monoclinic HfO2 (No. 14), zirconium-on-hafnium substitution, charge -1, spin 1/2, about C1 symmetry, nucleus: Hf with 7 O at 2.05 to 2.25 Å, 3.57 Å from the atom with the most spin | DFT-HSE06 (remark: hardly checked against measurements for such a metal; the orbital term is left out, and may be large; the isotropic part lacks core polarization) | ¹⁷⁷Hf HFC principal value Aii (lowest in magnitude) 7.00 MHz | ¹⁷⁷Hf A-tensor eigenvalue of intermediate magnitude 7.42 MHz | ¹⁷⁷Hf A-tensor eigenvalue of largest magnitude 8.07 MHz